Calculated properties

We ran r2SCAN meta-GGA on the point defect v<sub>C</sub><sup>0</sup> (5-fold site) in ScAl<sub>3</sub>C<sub>3</sub> [P6<sub>3</sub>/mmc, no. 194] (42-atom supercell, elemental reference states) (remark: doubtful) and found that its ΔE<sub>f</sub> is 3.37 eV.